Simulation summary

the reaction MoF6(g) + B2H6(g) → Mo(s) + 2 BF3(g) + 3 H2(g) was studied in ωB97M(2) with measured sublimation enthalpies (remark: the same calculation in ωB97M-V missed its lab check), where its enthalpy of reaction at 298 K equals -6.88 eV.
Within ωB97M(2) with measured sublimation enthalpies, the reaction Ru(cymene)(chd)(g) + 16 NH3(g) → Ru(s) + 16 HCN(g) + 27 H2(g) (chd: 1,3-cyclohexadiene, cymene: p-cymene) (remark: the same calculation in ωB97M-V missed its lab check) is found to have an enthalpy of reaction at 298 K of 29.45 eV.
the reaction Ti(N(CH3)2)2Cl2(g) + 3 Al(CH3)3(g) → Al3Ti(s) + 2 CH3NCH2(g) + 9/2 C2H6(g) + 2 HCl(g) was studied in CCSD(T) with measured sublimation enthalpies and rev-vdW-DF2's formation energy of the solid, where its enthalpy of reaction at 298 K equals 1.79 eV.
Within ωB97M(2) with measured sublimation enthalpies and rev-vdW-DF2's formation energy of the solid, the net deposition reaction Ni(CH2CHCH2)2 (g) + 2⁄3 Si3H8 (g) -> NiSi2 (s) + 2 CH3CHCH2 (g) + 5⁄3 H2 (g) (remark: the same calculation in ωB97M-V missed its lab check) is found to have an enthalpy of reaction at 298 K of -2.15 eV.
the reaction Rh(C2H4)2Cp(g) + 20 O3(g) → Rh(s) + 9 CO2(g) + 9/2 H2(g) + 20 O2(g) + 2 H2O(g) was studied in ωB97M-V with measured sublimation enthalpies (remark: this method missed its lab check), where its enthalpy of reaction at 298 K equals -81.25 eV.
Within CCSD(T) with measured sublimation enthalpies, deposition of solid Ir from gaseous IrF6 and HCHO by IrF6 + 3 HCHO → Ir + 3 CO + 6 HF, with all other species gaseous is found to have an enthalpy of reaction at 298 K of -7.95 eV.
the overall reaction NbF5(g) + (13/4) SiH4(g) = NbSi2(s) + (5/4) SiF4(g) + (13/2) H2(g) was studied in CCSD(T) with measured sublimation enthalpies and rev-vdW-DF2's formation energy of the solid, where its enthalpy of reaction at 298 K equals -5.42 eV.
Within ωB97M(2) with measured sublimation enthalpies and rev-vdW-DF2's formation energy of the solid, the reaction Ti(N(CH3)2)4(g) + 4 SiH3Cl(g) → TiSi2(s) + 4 CH3NCH2(g) + 2 SiCl2(g) + 8 H2(g) (remark: the same calculation in ωB97M-V missed its lab check) is found to have an enthalpy of reaction at 298 K of 6.63 eV.
the reaction MoCl4(g) + 8 SiH3Cl(g) → MoSi2(s) + 6 SiCl2(g) + 12 H2(g) was studied in CCSD(T) with measured sublimation enthalpies and rev-vdW-DF2's formation energy of the solid, where its enthalpy of reaction at 298 K equals 3.21 eV.
Within ωB97M(2) with measured sublimation enthalpies and rev-vdW-DF2's formation energy of the solid, the reaction CoCp(CO)2(g) + 16/7 Al(CH3)3(g) → CoAl(s) + 9/7 Al(CH3)2Cp(g) + 2 CO(g) + 20/7 CH4(g) (remark: the same calculation in ωB97M-V missed its lab check) is found to have an enthalpy of reaction at 298 K of 0.46 eV.
Within ωB97M-V with measured sublimation enthalpies and rev-vdW-DF2's formation energy of the solid, the reaction Cu(hfac)(vtms)(g) + 3 Al(CH3)3(g) → CuAl2(s) + Al(hfac)(CH3)2(g) + vtms(g) + 7/8 CH3CCH(g) + 35/8 CH4(g) (hfac: hexafluoroacetylacetonate, vtms: vinyltrimethylsilane, SiC5H12) (remark: this method missed its lab check) is found to have an enthalpy of reaction at 298 K of -2.58 eV.
Within ωB97M-V with measured sublimation enthalpies and rev-vdW-DF2's formation energy of the solid, the reaction 2 Ni(EtCp)2(g) + SiCl4(g) + 4 H2(g) → Ni2Si(s) + 4 EtCpH(g) + 4 HCl(g) (EtCpH: 1-ethylcyclopentadiene) (remark: this method missed its lab check) is found to have an enthalpy of reaction at 298 K of -0.15 eV.